We ran rev-vdW-DF2 on the band of the umbrella of CH3 bonded to N (mixed with the antisymmetric deformation of CH3 bonded to N; 4 modes per cell) at the reacting site before the step O-H* + O-Hf(NEtMe)3* → (O)2Hf(NEtMe)2* + HNEtMe (earlier: Hf(NEtMe)4 binds at O-H and loses NEtMe as HNEtMe) on OH-terminated amorphous SiO2 (4.1 OH nm⁻²) (1.5 nm² supercell) (remark: not checked against measurements; one small patch, and a learned potential made the glass) and found that its IR intensity per cell from the dynamic dipole normal to the surface is 8.4 km/mol.
When the band of the skeletal bend at Hf bonded to three Cl and two O (mixed with the antisymmetric Hf-O stretch of O bonded to four Hf; antisymmetric Hf-O stretch of O bonded to three Hf; the lower in wavenumber of 2 such; one mode per cell) at the reacting site after the step HfCl4 → HfCl3* + Cl* on HfO2(-111) (monoclinic, clean surface) (1.3 nm² supercell) is calculated with GGA-PBEsol (remark: not checked against measurements; the product may have lower forms; less sure, as it couples to atoms that were held; rough, from few k-points), the total in-plane IR intensity per cell (both components added) is 430 km/mol.